Simulation summary

With r²SCAN, we obtain for tetragonal FeRhPt₂ (P4/mmm, no. 123) an unscreened Drude plasma energy of 5.97 eV, a lowest principal unscreened plasma frequency of 5.75 eV, a plasmonic quality factor −ε1/ε2 at 633 nm of 0.27, an αs (opaque sample) of 30 %, a light transmittance τv of a 10 nm layer of 11 % and a hyperbolic spectral bandwidth Δ(ħω) of 0.00 eV.
Calculations on tetragonal V₄Ga₂N (I4₁/amd, no. 141) with r²SCAN yield an unscreened Drude plasma energy of 1.99 eV, a lowest principal unscreened plasma frequency of 1.51 eV, an energy of the lowest plasmon mode of 16.15 eV, an αs (opaque sample) of 43 %, a light transmittance τv of a 10 nm layer of 21 % and a hyperbolic spectral bandwidth Δ(ħω) of 0.00 eV.
Calculations on orthorhombic Y₂PdPtGa₄ (Amm2, no. 38) with r²SCAN yield an unscreened Drude plasma energy of 4.28 eV, a lowest principal unscreened plasma frequency of 3.84 eV, an energy of the lowest plasmon mode of 14.08 eV, a plasmonic quality factor −ε1/ε2 at 633 nm of 0.10, an αs (opaque sample) of 44 % and a light transmittance τv of a 10 nm layer of 27 %.
Calculations on monoclinic Mg₂AgZn₂ (C2/c, no. 15) with r²SCAN yield an unscreened Drude plasma energy of 6.61 eV, a lowest principal unscreened plasma frequency of 6.34 eV, an energy of the lowest plasmon mode of 11.28 eV, a plasmonic quality factor −ε1/ε2 at 633 nm of 0.95, an αs (opaque sample) of 21 % and a light transmittance τv of a 10 nm layer of 16 %.